DFT results

formula; symmetry; theory; remark; ΔE_mix vs. P2/m Ba4AsSe2I and P2/m Sr4AsSe2I [meV per atom]
Ba2Sr2AsSe2I; P2/m; MS2; doubtful: it includes the strain energy of another functional's geometry; 23.27
BaSr3AsSe2I; Pm; MS2; doubtful: it includes the strain energy of another functional's geometry; 8.327